DFT results

Al₂W₅ (R-3m) was studied in PET-OMAD-S (machine-learned potential), where its B_0 equals 225 GPa.
Within PET-OMat-S (machine-learned potential), W₂MoGeC₄ (P3m1) is found to have a B_0 of 209 GPa.